Calculated properties

Formula & Symmetry & System & Functional & Result \\
\hline
Li2ZnSnO4 & I-4m2 & - & r2SCAN & formation energy from the elements -1.92 eV per atom \\
Zr5O2 & C2/c & - & PBEsol & cell volume per atom 16.6 Å³/atom \\
Cu₄TiTe₄ & I4̄2m, No. 121 & - & r2SCAN & net magnetic moment μ 0.00 μB/atom \\
Cs2LiCl3 & Cmcm & - & r2SCAN & cell volume per atom 31.7 Å³/atom \\
α-quartz-type boron orthophosphate & - & - & r2SCAN+rVV10 & formation energy from the elements -2.49 eV per atom \\
Sc8RuV7O32 & C2 & - & r2SCAN & shear modulus of elasticity 54 GPa; modulus of elasticity in tension 146 GPa \\
BaIn2P2 & P63/mmc & - & r2SCAN+rVV10 & bulk elastic modulus 55 GPa \\
Al2Si2O7 & C2/c & - & HSE06 & net magnetic moment μ 0.00 μB/atom \\
Li₂Ba₅W₃O₁₅ & P6₃mc, No. 186 & - & r2SCAN & bulk elastic modulus 98 GPa \\
Rb₂CeTe₃O₁₂ & R3̄m, No. 166 & - & r2SCAN & bulk elastic modulus 92 GPa \\
(112)-oriented Cu₃GeS₄ surface & I4̄2m, No. 121 & - & r2SCAN & surface formation energy 0.59 J m-2 \\
epsilon-indium(II) selenide & - & S-on-In substitution & the study of a defect in DD-RSH-CAM (with r2SCAN+rVV10's lattice and size correction) & donor ionisation energy E_C − E_D calculated with DD-RSH-CAM 1.10 eV; E_A − E_VBM of the defect (DD-RSH-CAM) 0.37 eV; depth of the deepest CTL from the closest band edge (DD-RSH-CAM functional) 0.37 eV \\